Simulation summary

compound & space group & system & method & result \\
\hline
tetragonal Co$_2$PdAl$_3$ & No. 123 & neutral cobalt-site vacancy (V$_\text{Co}$), 24-atom host supercell & DFT-HSE06 & density of states within about 0.4 eV of the Fermi level 0.252 states/eV per atom \\
rhombohedral Ca$_2$IrB & No. 160 & - & DFT-PBEsol & density of states within about 0.4 eV of the Fermi level 0.618 states/eV per atom \\
YMnRuC2 & I-4m2 & - & DFT-HSE06 & density of states within about 0.4 eV of the Fermi level 0.383 states/eV per atom; spin polarisation near the Fermi level -30.05 %; largest spin moment on one atom 2.385 μB \\
Zr2AgIn & I4/mmm & neutral In vacancy, 32-atom cell & r2SCAN+SOC & density of states within about 0.4 eV of the Fermi level 0.952 states/eV per atom \\